Calculated properties

DFT-HSE06 gives a magnesium dopant on a zinc site neighboring a copper dopant on a zinc site in zincite (zinc(II) oxide) (charge +1, spin 1, about C1 symmetry, nucleus: Cu with 4 O at 1.89 to 1.90 Å, part of the defect and with the most spin) (remark: transition-metal guests' couplings missed their lab check; much of the isotropic part may be the PAW potential's error; the orbital term is left out, and may be large) an isotropic ⁶³Cu hyperfine coupling a of -283 MHz.